{"formula": "clean (0001) surface of ruthenium", "case": "reaction Ru(tmm)(CO)3 → Ru(tmm)(CO)2* + CO* (Ru(tmm)(CO)3 = tricarbonyl(trimethylenemethane)ruthenium), 1.01 nm² periodic slab model", "xc": "r2SCAN+rVV10", "remark": "an unconfirmed saddle", "Bader charge of the reacting C atom at the transition state [e]": 0.72}
{"formula": "clean (110) surface of molybdenum", "case": "reaction Mo(CO)6 → Mo(CO)5* + CO* at a full inhibitor layer of butyl(dimethylamino)dimethylsilane (bound by SiMe2(nBu)(NMe2) → SiC8H20N* + ½ H2; 2.0 per nm²), less one molecule per cell,, 1.54 nm² periodic slab model", "xc": "r2SCAN+rVV10", "Bader charge of the reacting C atom at the transition state [e]": -0.12}